Al7Ga12Zn (#148) by r2SCAN => theoretical density 5.10 g/cm3
WVO4 (#60) by r²SCAN+U => theoretical density 7.79 g/cm3
LaAuGe2 (Cmcm) by r2SCAN => theoretical density 8.96 g/cm3
AlMnFe2 (#107) by r2SCAN (remark: elastically unstable) => theoretical density 6.35 g/cm3
Ag3SbO4 (P4122) by r2SCAN => theoretical density 7.58 g/cm3
MgZrRhPd (F-43m) by r2SCAN => theoretical density 8.06 g/cm3
La12Rh6In (Im-3) by r2SCAN => theoretical density 7.14 g/cm3
SnPd2BaSb (#11) by r2SCAN => theoretical density 8.05 g/cm3
Pb2CaCl6 (#136) by r²SCAN+rVV10 => theoretical density 3.94 g/cm3
Ru4Hf3Sb (#166) by r2SCAN => theoretical density 13.1 g/cm3
AlBiBaS4 (#11) by r²SCAN+rVV10 (remark: elastically unstable) => theoretical density 4.63 g/cm3
Cr2P3O12 (#167) by r²SCAN+U => theoretical density 3.03 g/cm3
GeWF6 (#148) by r²SCAN+U => theoretical density 5.11 g/cm3
Ta3Se4S2 (P3m1) by r²SCAN+rVV10 => theoretical density 7.73 g/cm3
Ga3Pt4Ba2Ge (#115) by r2SCAN => theoretical density 10.6 g/cm3
CrU3Sb5 (#193) by r2SCAN => theoretical density 9.92 g/cm3
GaFeV4C2 (#187) by r2SCAN => theoretical density 6.38 g/cm3
Al7Ca6O16F (#122) by r2SCAN => theoretical density 2.74 g/cm3; vs experiment: Al7Ca6O16F (I-43d): density 2732 kg/m³ (X-ray density)
Al5Zn2Zr (#139) by r2SCAN => theoretical density 4.52 g/cm3
MnCu2F8 (#121) by r²SCAN+U => theoretical density 4.85 g/cm3
Sn4GaCu3Sr2 (#115) by r2SCAN => theoretical density 6.65 g/cm3
IrNi2AgO6 (#146) by r²SCAN+U (remark: elastically unstable) => theoretical density 7.86 g/cm3
Ga9ZnMg2 (#123) by r2SCAN (remark: elastically unstable) => theoretical density 5.86 g/cm3
Co5Fe (#189) by r2SCAN => theoretical density 8.93 g/cm3
MnBiSe3 (#11) by r²SCAN+rVV10 (remark: elastically unstable) => theoretical density 6.58 g/cm3
CrTi3Sn2P6O24 (#146) by r²SCAN+U => theoretical density 3.54 g/cm3
Zn3ScLa2 (#194) by r2SCAN (remark: elastically unstable) => theoretical density 6.25 g/cm3
FeMn (#51) by r2SCAN => theoretical density 6.88 g/cm3
NiZnF5 (#15) by r²SCAN+U (remark: elastically unstable) => theoretical density 4.47 g/cm3
Ga7Ag4Cu (#164) by r2SCAN (remark: elastically unstable) => theoretical density 8.23 g/cm3
KMnPO4·H2O (Pmn21) by r²SCAN+U (remark: elastically unstable) => theoretical density 2.99 g/cm3
Y5Ni2Au (I4/mcm) by r2SCAN => theoretical density 6.69 g/cm3